DFT results

| Compound | Theory | Remark | Result |
|---|---|---|---|
| reaction Al(CH3CH(CH2)CH3)(CH3CH(CH3)O)* → Al(CH3CH(CH2)CH3)* + CH3CH(CH3)O* on Al-terminated γ-TiAl(110) | harmonic transition-state theory on optB88-vdW//rev-vdW-DF2 | the same calculation in rev-vdW-DF2 missed its lab check on barriers | log10(k$_1$/s⁻¹), forward step, T = 200 °C 6.0; log10(k$_1$/s⁻¹), forward step, T = 300 °C 7.1; log10(k$_1$/s⁻¹), forward step, T = 400 °C 7.8; log10 of the reverse reaction rate per site in s⁻¹ at unit coverages and 300 °C 8.8 |
| the reaction CH3C(O)2CHC(CH)O* + O* → CH3C(O)2CHC(C)O* + OH* on Ru(10-11) | harmonic transition-state theory on RPBE//rev-vdW-DF2 | - | base-10 logarithm of the per-site forward rate constant in s⁻¹ at 200 °C and unit coverages -3.7; base-10 logarithm of the per-site forward rate constant in s⁻¹ at 300 °C and unit coverages -0.8; base-10 logarithm of the per-site forward rate constant in s⁻¹ at 400 °C and unit coverages 1.3; log10 of the reverse reaction rate per site in s⁻¹ at unit coverages and 300 °C -0.3 |
| reaction Mo(N(CH3)2)2N* + H* → Mo(N(CH3)2)N* + HN(CH3)2* on Mo/N-terminated β-Mo2N(001) | harmonic transition-state theory on rev-vdW-DF2 | this method missed its lab check on barriers; the saddle is only one stage's, and another may be higher; DFT didn't follow the whole path | base-10 logarithm of the per-site forward rate constant in s⁻¹ at 200 °C and unit coverages -3.6; base-10 logarithm of the per-site forward rate constant in s⁻¹ at 300 °C and unit coverages -0.7; base-10 logarithm of the per-site forward rate constant in s⁻¹ at 400 °C and unit coverages 1.4; log10 of the reverse reaction rate per site in s⁻¹ at unit coverages and 300 °C 6.6 |
| the reaction CH2C* → CHC* + H* on Si-terminated TaSi2(10-12) | harmonic transition-state theory on optB88-vdW//rev-vdW-DF2 | the same calculation in rev-vdW-DF2 missed its lab check on barriers; the surface itself rearranges | log10(k$_1$/s⁻¹), forward step, T = 200 °C 3.1; log10(k$_1$/s⁻¹), forward step, T = 300 °C 4.9; log10(k$_1$/s⁻¹), forward step, T = 400 °C 6.2; log10 of the reverse reaction rate per site in s⁻¹ at unit coverages and 300 °C 4.2 |